1. [Cu(C3H2O4)(OH)(H2O)2]⁻(aq), square pyramidal, doublet, ligand bound by 2 carboxyl O; ligand, in any protonation state: malonate: B3LYP-D4/C-PCM with no outer waters min. Cu–O bond length (ligand carboxyl O) 1.963 Å, longest Cu–O(carboxyl) bond length 1.991 Å, copper–hydroxide bond length 1.901 Å, distance from Cu to the nearest coordinated water oxygen 2.097 Å, longest Cu–water bond distance 2.399 Å
2. silicon carbide [No. 186], substitutional Ga on the Si site at the (6,2) double Shockley stacking fault on the (0001) plane, 4H polytype, Zhdanov numbers counted towards the Si face, charge -1, relative to its hexagonal site in the bulk on the polar fault's lower-energy side: r2SCAN (VASP) (remark: not checked against measurements; uncertain by about 0.01 eV from the potential step across the fault) site energy E_site in cubic (ABC) stacking at a distance of 0.9 Å from the central plane of the fault in the anion-face direction 0.213 eV, relative energy of the site with local cubic stacking 1.6 Å from the fault midplane on the cation-face side 0.147 eV, site energy E_site in cubic (ABC) stacking at a distance of 3.5 Å from the central plane of the fault in the anion-face direction 0.276 eV, relative energy of the site with local cubic stacking 4.1 Å from the fault midplane on the cation-face side 0.079 eV, relative energy of the site with local cubic stacking 14.2 Å from the fault midplane on the cation-face side 0.055 eV